DFT results

A tin atom occupying an indium lattice site (7-fold site) in In₇Au₂Sr₃ (space group #12) (1 in 21) was studied in hybrid DFT (HSE06), where its substitution energy equals 0.04 eV.
Within DFT-PBEsol, Ti2CoNi2Si4 (space group P3m1) is found to have an average volume per atom of 13.6 Å³ per atom.
Within r2SCAN+rVV10, a neutral ruthenium antisite on the hafnium site (site 2 of 3) in Ru₆TaHf₅ (space group #71) (24-atom cell) is found to have a DOS within ~0.4 eV of EF of 0.488 states/eV per atom.
A lead atom occupying a gallium lattice site in GaMnGe (space group #129) (1 in 8) was studied in DFT (r2SCAN), where its DOS within ~0.4 eV of EF equals 0.444 states/eV per atom, its spin polarization P close to the Fermi level equals -27.21 % and its maximum spin magnetic moment on a single atom equals 3.534 Bohr magnetons.
A neutral vacant sodium site in CoCaNaH₆ (space group #216) (36-atom cell) was studied in DFT (r2SCAN), where its cell spin magnetic moment equals 1 Bohr magnetons and its maximum spin magnetic moment on a single atom equals 0.289 Bohr magnetons.
A (100)-oriented film of ZnEuSbF (about 8 Å thick, with As for the outermost Sb) was studied in hybrid DFT (HSE06), where its magnetization M equals 1.75 μ_B/atom.
SnAg₂BeTe₃S (space group #1) was studied in PBEsol+D3(BJ), where its calculated Eg equals 0.44 eV.
Within PET-MAD-S 1.6 (machine-learned potential), a neutral germanium antisite on the nickel site (13-fold site) in Ni₂Ge (space group #189) (27-atom cell, Ge-rich) is found to have an E_form of 1.01 eV.
The (010) surface of MgSiPAs (space group Cc) (16.5 Å film) was studied in mTASK, where its E_vac − E_VBM equals 5.51 eV.
Within hybrid DFT (HSE06), a neutral V-on-Au antisite in V2NiAu (space group P4/mmm) (32-atom cell) is found to have a DOS within ~0.4 eV of EF of 0.658 states/eV per atom.
Within WC, a (100)-oriented film of InBaP (about 8 Å thick (on the ordered crystal's own axes), with Sr for the outermost Ba) is found to have a calculated Eg of 0.00 eV.
Within HSE06+D3, a two-dimensional structure of ordered PtS₁.₅Se₀.₅ (space group #8) (2 layers) (remark: doubtful) is found to have an electron affinity of 4.90 eV.